Calculated properties

Compound	Space group	System	Functional	Volume [Å³/atom]
GaAlSb2	P3m1	-	MACE-MPA-0 (machine-learned potential)	29.9
ordered Cd0.5Zn0.5Te	P3m1	-	PET-OMat-S (machine-learned potential)	32.9
InSc2YN4	I4/mmm	-	DFT (LDA)	12.1
HgCu2SiS4	I-4	-	PET-MAD-S 1.6 (machine-learned potential)	19.3
Li3Hg2SbO6	C2/m	-	AM05	11.8
ZrGeSi2O8	C2/m	under 8 GPa pressure	DFT (r2SCAN)	9.1
BC2N	P2221	ε_biax = -0.8% in the (010) plane	PET-MAD-S 1.6 (machine-learned potential)	5.8
Cr2GaC MAX phase	P63/mmc	-	MACE-MPA-0 (machine-learned potential)	11.2